Computed values

crystal	space group	method	remark	result
rhombohedral Ga$_3$AlBP$_5$	R3m	PET-MAD-S 1.6+D3(BJ) (machine-learned potential)	without LO-TO splitting	ω$_{max}$(Γ) 710 cm-1
Sr2CdAgIn2	Cm	HSE12s	-	calculated E$_{gap}$ 0.00 eV